Compound & Case & Theory & Rise of the Br (at 136.81 fs) [Å] \\
\hline
reconstructed clean monoclinic HfO$_{2}$(001) after O → 2 Br replacement at a density of 0.9 per nm² & recoil ejection of Br from the surface, 1.06 nm² slab at 0 K, Br launched at 6.328 eV along the outward normal from 0.69 Å below the top atom, 3 bonds to substrate Hf, single run & r²SCAN molecular dynamics & 3.54 \\